First-principles data

Q: What does r²SCAN give for Na3LiAl4C4 (P-6m2)?
A: The average volume per atom is 14.8 Å³ per atom.

Task: estimate the PET-OMAD-S (machine-learned potential) result for MoAlO2 (R-3m) (pressure: 8 GPa).
Answer: average volume per atom 10.4 Å³ per atom

Task: estimate the EAM (force field) result for Fe3Co3PdNi5 (Pmm2) (at 12 GPa).
Answer: average volume per atom 10.8 Å³ per atom

Q: What does GFN1-xTB (tight binding) give for Pb4HgTe5 (I4/mmm) (-2% biaxial strain in the (001) plane)?
A: The average volume per atom is 28.5 Å³ per atom.